{"formula": "BiSbS2I2", "sg": "Pmc21", "case": "sheet, 2 layers", "xc": "PBE+D3(BJ)", "VBM depth below vacuum [eV]": 6.19}
{"formula": "monoclinic Al4InP3Sb2", "sg": "Cm", "xc": "GGA-PBE", "mixing energy relative to In5P3Sb2 and Al5P3Sb2 in the Cm structure [meV atom⁻¹]": 12.45}